Computed values

Task: estimate the r2SCAN meta-GGA result for tetragonal NiAgTe in No. 129.
Answer: C_abs/V of a small sphere in water (400–700 nm) 12 μm²/μm³ and C_abs/V of a small sphere in water (700–1350 nm) 12 μm²/μm³

Task: estimate the r2SCAN meta-GGA result for tetragonal Be₁₂Mn in No. 139.
Answer: C_abs/V of a small sphere in water (400–700 nm) 12 μm²/μm³ and C_abs/V of a small sphere in water (700–1350 nm) 5.6 μm²/μm³

Task: estimate the r2SCAN meta-GGA result for orthorhombic InRhY in No. 62.
Answer: C_abs/V of a small sphere in water (400–700 nm) 15 μm²/μm³ and C_abs/V of a small sphere in water (700–1350 nm) 5.5 μm²/μm³

Q: What does r2SCAN meta-GGA give for orthorhombic IrY₂Sb in No. 38?
A: The C_abs/V of a small sphere in water (400–700 nm) is 14 μm²/μm³ and the C_abs/V of a small sphere in water (700–1350 nm) is 5.6 μm²/μm³.

Q: What does r2SCAN meta-GGA give for Y3Pt2Sn3 in Cmcm?
A: The C_abs/V of a small sphere in water (400–700 nm) is 15 μm²/μm³ and the C_abs/V of a small sphere in water (700–1350 nm) is 5.8 μm²/μm³.

Q: What does r2SCAN+rVV10 give for monoclinic ZrSc₅Sb₆ in No. 12?
A: The C_abs/V of a small sphere in water (400–700 nm) is 13 μm²/μm³ and the C_abs/V of a small sphere in water (700–1350 nm) is 5.3 μm²/μm³.

Q: What does r2SCAN meta-GGA give for rhombohedral Al₄Ir₂NiLa in No. 166?
A: The C_abs/V of a small sphere in water (400–700 nm) is 21 μm²/μm³ and the C_abs/V of a small sphere in water (700–1350 nm) is 5.6 μm²/μm³.

Task: estimate the r2SCAN meta-GGA result for orthorhombic Au₅Ca₆ in No. 71.
Answer: C_abs/V of a small sphere in water (400–700 nm) 47 μm²/μm³ and C_abs/V of a small sphere in water (700–1350 nm) 3.9 μm²/μm³

Q: What does r2SCAN meta-GGA give for tetragonal MgLa₂Ca in No. 123?
A: The C_abs/V of a small sphere in water (400–700 nm) is 27 μm²/μm³ and the C_abs/V of a small sphere in water (700–1350 nm) is 4.9 μm²/μm³.

Q: What does r2SCAN meta-GGA give for tetragonal AlTh₃C₃ in No. 123?
A: The C_abs/V of a small sphere in water (400–700 nm) is 18 μm²/μm³ and the C_abs/V of a small sphere in water (700–1350 nm) is 6.5 μm²/μm³.

Q: What does r2SCAN meta-GGA give for orthorhombic Pd₅RhSc₆ in No. 65?
A: The C_abs/V of a small sphere in water (400–700 nm) is 30 μm²/μm³ and the C_abs/V of a small sphere in water (700–1350 nm) is 6.6 μm²/μm³.

Q: What does r2SCAN meta-GGA give for hexagonal Ga₃La₂Si in No. 187?
A: The C_abs/V of a small sphere in water (400–700 nm) is 14 μm²/μm³ and the C_abs/V of a small sphere in water (700–1350 nm) is 4.3 μm²/μm³.

Task: estimate the r2SCAN meta-GGA result for tetragonal PdIrMgSc in No. 99.
Answer: C_abs/V of a small sphere in water (400–700 nm) 23 μm²/μm³ and C_abs/V of a small sphere in water (700–1350 nm) 3.8 μm²/μm³

Q: What does r2SCAN meta-GGA give for tetragonal SnGa₃Ni₄La₂ in No. 115?
A: The C_abs/V of a small sphere in water (400–700 nm) is 22 μm²/μm³ and the C_abs/V of a small sphere in water (700–1350 nm) is 5.7 μm²/μm³.

Q: What does r2SCAN meta-GGA give for Mg5RhPt6 in Immm?
A: The C_abs/V of a small sphere in water (400–700 nm) is 17 μm²/μm³ and the C_abs/V of a small sphere in water (700–1350 nm) is 3.8 μm²/μm³.

Task: estimate the r2SCAN meta-GGA result for orthorhombic ordered Ga₀.₂₅Al₀.₇₅ in No. 47.
Answer: C_abs/V of a small sphere in water (400–700 nm) 2.2 μm²/μm³ and C_abs/V of a small sphere in water (700–1350 nm) 0.84 μm²/μm³

Task: estimate the r2SCAN meta-GGA result for monoclinic ordered Hf₀.₅Zr₀.₅Au₃ in No. 12.
Answer: C_abs/V of a small sphere in water (400–700 nm) 19 μm²/μm³ and C_abs/V of a small sphere in water (700–1350 nm) 6.0 μm²/μm³

Q: What does r2SCAN meta-GGA give for tetragonal InPt₅P in No. 123?
A: The C_abs/V of a small sphere in water (400–700 nm) is 13 μm²/μm³ and the C_abs/V of a small sphere in water (700–1350 nm) is 3.0 μm²/μm³.

Task: estimate the r2SCAN meta-GGA result for tetragonal In₄Rh₅Mg in No. 123.
Answer: C_abs/V of a small sphere in water (400–700 nm) 19 μm²/μm³ and C_abs/V of a small sphere in water (700–1350 nm) 6.2 μm²/μm³

Q: What does r2SCAN meta-GGA give for Cu2Zn8Ga in C2/m?
A: The C_abs/V of a small sphere in water (400–700 nm) is 6.3 μm²/μm³ and the C_abs/V of a small sphere in water (700–1350 nm) is 2.5 μm²/μm³.

Q: What does r2SCAN meta-GGA give for orthorhombic CuIr₅Zr₆ in No. 71?
A: The C_abs/V of a small sphere in water (400–700 nm) is 17 μm²/μm³ and the C_abs/V of a small sphere in water (700–1350 nm) is 4.9 μm²/μm³.

Q: What does r2SCAN meta-GGA give for tetragonal Sn₂ZnAuBa in No. 119?
A: The C_abs/V of a small sphere in water (400–700 nm) is 14 μm²/μm³ and the C_abs/V of a small sphere in water (700–1350 nm) is 7.5 μm²/μm³.

Task: estimate the r2SCAN+rVV10 result for monoclinic TlLiRbSe₂ in No. 12.
Answer: C_abs/V of a small sphere in water (400–700 nm) 9.5 μm²/μm³ and C_abs/V of a small sphere in water (700–1350 nm) 13 μm²/μm³

Task: estimate the r2SCAN meta-GGA result for Ba2YbReO6 in Fm-3m.
Answer: C_abs/V of a small sphere in water (400–700 nm) 3.5 μm²/μm³ and C_abs/V of a small sphere in water (700–1350 nm) 13 μm²/μm³

Task: estimate the r2SCAN meta-GGA result for hexagonal AgIr₂Mg₃Y₃ in No. 189.
Answer: C_abs/V of a small sphere in water (400–700 nm) 17 μm²/μm³ and C_abs/V of a small sphere in water (700–1350 nm) 5.2 μm²/μm³

Task: estimate the r2SCAN meta-GGA result for cubic PtMgGe in No. 216.
Answer: C_abs/V of a small sphere in water (400–700 nm) 41 μm²/μm³ and C_abs/V of a small sphere in water (700–1350 nm) 2.4 μm²/μm³

Task: estimate the r2SCAN meta-GGA result for tetragonal Au₃Pt in No. 139.
Answer: C_abs/V of a small sphere in water (400–700 nm) 20 μm²/μm³ and C_abs/V of a small sphere in water (700–1350 nm) 5.0 μm²/μm³

Task: estimate the r2SCAN meta-GGA result for hexagonal ZnBaSi in No. 187.
Answer: C_abs/V of a small sphere in water (400–700 nm) 13 μm²/μm³ and C_abs/V of a small sphere in water (700–1350 nm) 4.6 μm²/μm³

Q: What does r2SCAN meta-GGA give for monoclinic Pt₃Rh₄Mo₂ in No. 12?
A: The C_abs/V of a small sphere in water (400–700 nm) is 7.3 μm²/μm³ and the C_abs/V of a small sphere in water (700–1350 nm) is 2.2 μm²/μm³.

Task: estimate the r2SCAN meta-GGA result for tetragonal Pd₃RuSc₄ in No. 123.
Answer: C_abs/V of a small sphere in water (400–700 nm) 24 μm²/μm³ and C_abs/V of a small sphere in water (700–1350 nm) 6.5 μm²/μm³

Task: estimate the r2SCAN meta-GGA result for PdCuAl3 in P3m1.
Answer: C_abs/V of a small sphere in water (400–700 nm) 13 μm²/μm³ and C_abs/V of a small sphere in water (700–1350 nm) 7.9 μm²/μm³

Q: What does r2SCAN meta-GGA give for MgHfSb in P4/nmm?
A: The C_abs/V of a small sphere in water (400–700 nm) is 7.5 μm²/μm³ and the C_abs/V of a small sphere in water (700–1350 nm) is 2.7 μm²/μm³.